{"formula": "TlCaCdBr5", "sg": "C2/c", "xc": "r2SCAN+rVV10", "closest Cd–Br contact distance [Å]": 2.60, "closest Ca–Br contact distance [Å]": 2.79, "closest Tl–Br contact distance [Å]": 3.20}
{"formula": "Na3PbF6", "sg": "R3", "xc": "r2SCAN meta-GGA", "closest Na–F contact distance [Å]": 2.25, "closest Pb–F contact distance [Å]": 2.25}
{"formula": "Ag2In8Ga3", "sg": "Cmmm", "xc": "r2SCAN meta-GGA", "closest Ag–In contact distance [Å]": 2.84, "closest In–Ga contact distance [Å]": 2.95}
{"formula": "vanadium(IV) sulfate (V(SO4)2)", "sg": "P1", "xc": "r2SCAN+U", "closest S–O contact distance [Å]": 1.41, "closest V–O contact distance [Å]": 1.82}